Calculated properties

Calculations on ScGaB2N4 (space group C2) with DFT (r2SCAN) yield a theoretical band gap of 2.79 eV.

In the lab, AlAs (F-43m) shows an electron affinity of 3.5 eV (approximate value). With WC, we obtain for the (10-10) facet of WZ AlAs (6.9 Å film) an electron affinity of 3.89 eV.

With DFT (PBEsol), we obtain for a neutral Sn vacancy (site 1 of 3) in GeSiCSn (space group P3m1) (36-atom cell, from the pure elements) a formation energy of 3.90 eV.

With DFT (LDA), we obtain for TaNbN2 (space group Pc) (remark: doubtful: it includes the strain energy of another functional's geometry) an energy of mixing from NbN and TaN in the I41md structure of -2.683 meV/atom.

Calculations on the (1 1 0) facet of cubic Na<sub>3</sub>Bi (13.4 Å film) with DFT (r2SCAN) yield a mean distance to the nearest neighbour of 3.183 Å, a distance between the film's outermost nuclei of 11.25 Å and a shortest distance between two atoms of 3.082 Å.

With PET-OMat-S (machine-learned potential), we obtain for ordered In<sub>0.6</sub>Ga<sub>0.2</sub>Al<sub>0.2</sub>P (space group No. 160) a formation energy of -0.32 eV/atom.

Calculations on Va<sub>Al</sub><sup>0</sup> in CuAlSiSe<sub>4</sub> (space group No. 82) (35-atom cell) with hybrid DFT (HSE06) (remark: doubtful) yield a theoretical widest gap near the Fermi level of 0.984 eV.

With PET-OMat-S (machine-learned potential), we obtain for MoRu<sub>2</sub>Al (space group No. 225) a shear modulus (Hill average) of 72.72 GPa, a Young's modulus (Hill average) of 197.9 GPa, an elastic constant C11 of 298.2 GPa, an elastic constant C12 of 206.8 GPa and an elastic constant C44 of 99.29 GPa.

With DFT (PBE), we obtain for Pb<sub>2</sub>SnS<sub>3</sub> (space group No. 11) a lattice constant a of 7.306 Å, a lattice constant b of 4.209 Å and a lattice constant c of 10.32 Å.

With hybrid DFT (HSE06), we obtain for a sheet of SnBiSbTe4 (space group R-3m) (2 layers) a theoretical smallest direct gap of 0.726 eV.

With PET-MAD-S 1.6+D3(BJ) (machine-learned potential), we obtain for InGa<sub>2</sub>Sb<sub>3</sub> (space group No. 44) a formation energy of -0.20 eV/atom.

With DFT (PBEsol), we obtain for the (0 0 1) facet of MoCo<sub>2</sub>B<sub>4</sub> (space group No. 71) (6.2 Å film) a density of states within about 0.2 eV of the Fermi level of 0.646 states/eV per atom.